DFT results

Within r²SCAN, K4ZnTe3O12 (space group R-3m, No. 166) is found to have a net spin moment of 0.00 μ_B/atom.